DFT results

Sr3Au2Ge2, (001)-cut slab, around 14 Å in thickness, indices relative to the ordered structure's axes, outermost Sr exchanged for Ca; PBEsol; density of electronic states g(E) within roughly 0.2 eV on either side of the Fermi level: 0.842 states/eV per atom
Au6Ag2Zn3 (C2/m, no. 12), (100) face, 13.9 Å thick film; r2SCAN; density of electronic states g(E) within roughly 0.2 eV on either side of the Fermi level: 0.299 states/eV per atom
TiNb2Ga2, (100) film, about 14 Å thick (on the ordered crystal's own axes), with Al for the outermost Ga; r2SCAN; density of electronic states g(E) within roughly 0.2 eV on either side of the Fermi level: 0.568 states/eV per atom; spin polarization around the Fermi energy: -1.55 %; largest on-site spin moment: 0.656 μB
CoPt2Cu (R3m); HSE06; density of electronic states g(E) within roughly 0.2 eV on either side of the Fermi level: 0.393 states/eV per atom; spin polarization around the Fermi energy: -21.03 %; largest on-site spin moment: 2.283 μB
Y2Pt2In3 (C2/m, no. 12); HISS+SOC; density of electronic states g(E) within roughly 0.2 eV on either side of the Fermi level: 0.551 states/eV per atom
CrP2 (C2/m), (100) surface, 3.5 Å film; PBEsol; density of electronic states g(E) within roughly 0.2 eV on either side of the Fermi level: 0.716 states/eV per atom
RbO2 (rubidium hyperoxide) (C2/c, no. 15); r2SCAN+D3(BJ); density of electronic states g(E) within roughly 0.2 eV on either side of the Fermi level: 1.647 states/eV per atom
Ba5Sr2 (R-3m, no. 166), (11-20) face, 10.2 Å thick film; HSE06; density of electronic states g(E) within roughly 0.2 eV on either side of the Fermi level: 0.988 states/eV per atom
Ag3SF2 (Immm, no. 71), (010) face, 7.3 Å thick film; r2SCAN+SOC; density of electronic states g(E) within roughly 0.2 eV on either side of the Fermi level: 0.265 states/eV per atom
V4W3Mn (P4/mmm, no. 123), (110) face, 10.6 Å thick film; HSE06; density of electronic states g(E) within roughly 0.2 eV on either side of the Fermi level: 0.596 states/eV per atom
YZr4N4 (I4/m, no. 87), (001) face, 6.8 Å thick film; WC; density of electronic states g(E) within roughly 0.2 eV on either side of the Fermi level: 0.364 states/eV per atom
Co2Ni7, (11-20)-cut slab, film thickness ~8 Å, {211}-oriented with respect to the parent cubic axes, Al in place of the outermost Ni; r2SCAN; density of electronic states g(E) within roughly 0.2 eV on either side of the Fermi level: 0.873 states/eV per atom; spin polarization around the Fermi energy: -67.55 %; largest on-site spin moment: 1.991 μB